Computed values

- type-II clathrate germanium, Sb substitutional, site 32e at 0.22 0.22 0.22: HSE06 (1+/0) charge transition level above the VBM 1.40 eV, donor ionization energy (1+/0) 0.02 eV; vs experiment: Ge (diamond, Fd-3m): defect level below the conduction band = 0.0096 eV (for Sb, donor); Ge (phase not stated): defect level below the conduction band = 9.6 meV (for Sb, 9 K, donor, optical absorption)
- SiC, Sn migration by the interstitial mechanism, 3C, charge +4: r²SCAN (remark: this method missed its lab check) energy barrier for migration in three dimensions 4.88 eV